Computed values

La2Pd3CuSb4 (P-4m2) / r2SCAN / mean atomic volume: 22.7 Å3/atom
monoclinic CrGeLi₄O₆ (C2, No. 5) / r2SCAN+U / formation energy from the elements: -2.21 eV per atom
orthorhombic SiY₂Zn₅ (Cmcm, No. 63) / r2SCAN / Y 4d PDOS at EF (states/eV/Y atom): 0.84 / Zn 3d PDOS at EF (states/eV/Zn atom): 0.010 / Si 3p PDOS at EF (states/eV/Si atom): 0.16
TbGa (Cmcm) / r2SCAN / K0: 72 GPa